Q: What does r2SCAN meta-GGA give for a (010)-oriented surface of ZnBe$_2$S$_3$ (Fdd2) (top layer ZnBeS$_2$, then S, from the bulk band edges)?
A: The EA is 2.89 eV.

Q: What does r2SCAN meta-GGA give for a neutral vacancy on the Cu sublattice in La$_3$CuSnS$_7$ (P6$_3$) (at the Cu-rich extreme)?
A: The energy of formation with atoms fixed at their unrelaxed positions is 1.98 eV.

Task: estimate the r²SCAN+rVV10 result for MgZnF4 (C2/m).
Answer: formation enthalpy -3.12 eV atom⁻¹

Q: What does r²SCAN+U+rVV10 give for a (101)-oriented surface of Cs$_3$CoCl$_5$ (I4/mcm) (top layer half a layer of Cl, then Cl and Cs, from the bulk band edges)?
A: The ionization energy is 6.80 eV.

Q: What does HSE06 hybrid DFT give for Y at the Cd position in B1 cadmium(II) sulfide?
A: The transition level ε(0/+) measured from the VBM is 1.24 eV and the transition level ε(0/+) measured down from the CBM is 0.00 eV.

Q: What does r2SCAN meta-GGA give for the (10-1) surface of Y2SiO5 (P21/c) (ending in O over 2 O)?
A: The energy of occupied surface states above the valence band maximum is 0.25 eV, the depth of empty surface states below the conduction band minimum is 0.10 eV and the direction-averaged surface stress (tensile positive) is 2.3 N/m.

Task: estimate the r2SCAN meta-GGA result for a (0001)-oriented surface of ScInS$_2$ (R-3m) (top layer half a layer of In, then S).
Answer: direction-averaged surface stress (tensile positive) 0.3 N/m

Task: estimate the PBE0 result for Al on Si's site next to interstitial Li in alpha-quartz SiO2 (P3221) (remark: some electrons of Al_Si–Li_i(-2) may be the host's own).
Answer: transition level ε(2-/0) measured from the VBM 8.08 eV

Task: estimate the r2SCAN meta-GGA result for a dilute Sb solute in Ir3Ge7 (Im-3m) (remark: it replaces Ge).
Answer: enthalpy of dissolution per solute atom at saturation 1.05 eV and misfit volume ΔV 9.3 Å³ per solute atom

Q: What does r2SCAN meta-GGA give for a (11-20)-oriented surface of Zn$_2$InGaO$_5$ (P6$_3$/mmc) (top layer Zn$_2$InGaO$_5$, then Zn$_2$InGaO$_5$)?
A: The Zn surface-atom displacement along the outward normal, referenced to the slab center is -0.24 Å, the In surface-atom displacement along the outward normal, referenced to the slab center is -0.15 Å, the Ga surface-atom displacement along the outward normal, referenced to the slab center is -0.14 Å and the O surface-atom displacement along the outward normal, referenced to the slab center is 0.02 Å.

Q: What does r²SCAN+rVV10 give for a (100)-oriented surface of cesium europium tribromide (Pnma) (top layer 2 Br, then Cs)?
A: The surface energy per unit area is 0.32 J/m^2.

Q: What does r²SCAN with HSE06 band edges give for I at the Te position in arsenopyrite-type RuSbTe (P2$_1$/c) (under the most favorable growth conditions for the defect)?
A: The formation energy with the Fermi level at midgap is 1.50 eV.